r²SCAN with HSE06 band edges gives the V_P defect in Al₂Ca₃P₄ (C2/c) (8f position, fractional coordinates 0.16, 0.09, 0.94, synthesis conditions most favouring the defect) a defect formation energy at the valence band maximum (q = +3) of 0.19 eV, a defect formation energy at the valence band maximum (q = +2) of 0.23 eV, a defect formation energy at the valence band maximum (q = +1) of 0.41 eV, a defect formation energy at the valence band maximum (q = 0) of 1.81 eV, a defect formation energy at the valence band maximum (q = -1) of 3.51 eV and a defect formation energy at the valence band maximum (q = -2) of 5.70 eV.
r2SCAN predicts that the (100) surface plane of Mg₄Sr₃Y (P4/mmm) (terminated by a half layer of Mg, with Sr₃Y beneath) has a surface energy per unit area of 0.72 J m-2.
DD-RSH-CAM gives the V_Sb defect in chalcopyrite CdSb₂Si (remark: further charges may be stable) a (−1/0) charge transition level above the VBM of 0.01 eV and a (−1/0) charge transition level below the CBM of 0.93 eV.
r²SCAN with HSE06 band edges gives the Er_Zn defect in gahnite (zinc aluminate) (optimal growth conditions for forming the defect) a defect formation energy at the valence band maximum (q = +1) of -1.98 eV and a defect formation energy at the valence band maximum (q = 0) of 3.94 eV.
r2SCAN predicts that the (010) surface of Y2Zn3Ge (Fmmm) (ending in YZnGe over YZn2) has a WF of 4.07 eV.
r²SCAN with HSE06 band edges predicts that the Li_Mg defect in Ga₂MgN₄Si (I4̄2m) (optimal growth conditions for forming the defect) (remark: further charges may be stable) has a defect formation enthalpy with the Fermi energy at midgap of 0.96 eV.
HSE06 gives the (112̄0) surface plane of Gd₆MoO₁₂ (R3̄) (Gd-terminated, with O beneath, from the bulk band edges) a VBM depth below vacuum of 4.66 eV.
r2SCAN gives the (001) surface of RuIr3O8 (Immm) (ending in 2 O over RuIr3O4) a WF of 5.97 eV.
r2SCAN gives a random alloy of Ag₂Zn₀.₇₅Fe₀.₂₅SiS₄ (Pc) an E_mix of 0.1 meV per atom, an interaction parameter Ω of 0.003 eV per shared site, a net spin magnetization of 0.00 Bohr magnetons per atom, a theoretical density of 4.33 g/cm^3 and a unit-cell volume increase over the Vegard value of 0.0 %.
r2SCAN gives the (101) surface plane of MnNiP₂Sr (I4̄m2) (P-terminated, with Mn beneath) a WF of 4.14 eV.
r2SCAN predicts that the (101) surface plane of Al₄La (I4/mmm) (La-terminated, with Al beneath) has a WF of 2.41 eV.
r²SCAN with HSE06 band edges gives the V_Cd defect in AsCd₂Na₃O₆ (C2/m) (optimal growth conditions for forming the defect) a defect formation enthalpy with the Fermi energy at midgap of 2.54 eV.
r²SCAN with HSE06 band edges predicts that interstitial H in SrMg2N2 (P-3m1) (remark: further charges may be stable) has a (−1/+1) charge transition level above the VBM of 2.25 eV and a (−1/+1) charge transition level below the CBM of 0.66 eV.
r²SCAN with HSE06 band edges predicts that the Mg_In defect in InO₁₂P₂STa (Cc) (remark: further charges may be stable) has an emission bandwidth at room temperature for electron capture by a center of charge 0 of 0.85 eV.
r2SCAN predicts that the (001) surface plane of Ga₂IrRhSr (I4̄m2) (terminated by a half layer of Sr, with Ga beneath) has a surface energy per unit area of 1.09 J m-2.
r2SCAN predicts that a random alloy of Rh₁.₅Co₀.₅MnAl (Fm3̄m) has an atomic volume of 13.1 Å³ per atom.
HSE06 gives the (001) surface plane of double perovskite IrLa₂NaO₆ (terminated by 1.5 O (out of 2 O), with NaIr beneath, from the bulk band edges) an electron affinity of 3.73 eV.
r²SCAN+U predicts that the (001) surface plane of monoclinic double perovskite strontium cobalt tungstate (O-terminated, with 2 Sr beneath, from the bulk band edges) has an electron affinity of 1.19 eV.
r²SCAN+rVV10 with HSE06 band edges gives the N_S defect in GeInLaS₄ (P2₁) (2a site, fractional coordinates 0.01, 0.26, 0.78, growth limit where the defect forms most readily) a defect formation enthalpy with the Fermi energy at midgap of 1.85 eV.
r²SCAN+rVV10 with HSE06 band edges gives the N_S defect in Ag₃NbS₄ (P4̄3m) (remark: further charges may be stable) an unpaired electron count at charge +1 of 2, an unpaired electron count at charge 0 of 1 and an unpaired electron count at charge -1 of 0.00.
r2SCAN gives the (120) surface plane of Co₁₃Fe₂ (P1̄) (Co13Fe2-terminated, with Co13Fe2 beneath) a surface energy per unit area of 2.43 J m-2.
r2SCAN predicts that a dilute Sn solute in ErMnNi4 (F-43m) (remark: it replaces Mn) has a solution energy at the solubility limit of 0.37 eV and a volume difference relative to the pure host of 4.1 Å³ per solute atom.
r2SCAN predicts that the (101̄1) surface plane of F₆PdZr (R3̄) (terminated by a half layer of Pd, with F beneath) has a change in distance of the outermost Pd atoms from the slab midplane on relaxation of -1.05 Å.
r2SCAN gives In and Ta on each other's sites in wolframite InTaO4 (P2/c) (charge: 0) a swap energy ΔE_swap for two nearby atoms of 1.47 eV.
r²SCAN+rVV10 predicts that the (0001) surface plane of RbS₂Tb (R3̄m) (terminated by a half layer of Rb, with S beneath) has a change in distance of the outermost Rb atoms from the slab midplane on relaxation of -0.32 Å.
r2SCAN gives the (103) surface plane of Pd₂Si₂Sr (I4/mmm) (Pd-terminated, with Si beneath) a change in distance of the outermost Pd atoms from the slab midplane on relaxation of -0.32 Å.
r2SCAN predicts that the (210) surface plane of MoSb₄V₄ (I4/m) (terminated by VSb (out of V₄MoSb₂), with Sb, V₃MoSb (out of V₄MoSb₂) and Sb beneath) has a change in distance of the outermost V atoms from the slab midplane on relaxation of -0.19 Å and a change in distance of the outermost Sb atoms from the slab midplane on relaxation of -0.02 Å.
r²SCAN+rVV10 with HSE06 band edges predicts that Cs₂O₂ (caesium peroxide) (Immm) (remark: only lower bounds) has a p-type doping limit above the VBM of -0.45 eV and an EC − EF at the n-type dopability limit of 1.06 eV.
HSE06 gives the (100) surface plane of Ba₂O₉P₂V (C2/c) (O-terminated, with O and Ba beneath, from the bulk band edges) an electron affinity of 2.17 eV.
r2SCAN gives the (Ga_Sn–K_Sn) defect complex in alpha-tin(II) oxide (P4/nmm) an Eb for (Ga_Sn–K_Sn)[−2] from Ga_Sn[−1] + K_Sn[−1] (energy cost of separating the pair) of -0.08 eV.
HSE06 predicts that the Cl_O defect in C₁₅H₁₂Br₂N₂O₃ (Cc) (Wyckoff site 4a, x = 0.22, y = 0.09, z = 0.71) has a (0/+1) charge transition level above the VBM of 1.78 eV and a (0/+1) charge transition level below the CBM of 1.40 eV.
r2SCAN predicts that the neutral V_Mn defect in AlMnSc (Imma) (manganese chemical potential at its upper limit) has a defect formation energy (no ionic relaxation) of 1.88 eV and a change in total magnetization of 3.2 μB.